First-principles data

- silicon, substitutional Ta atom (Ta_Si), charge 0, spin 1/2, about D2d symmetry, nucleus: Si with 4 Si at 2.36 Å, 8.04 Å from the atom with the most spin, mean of 8 alike: r2SCAN on HSE06 geometries (remark: the isotropic part lacks core polarization) Si-29 contact hyperfine constant -1.77 MHz, anisotropic ²⁹Si hyperfine constant b (A∥ = a + 2b) -0.08 MHz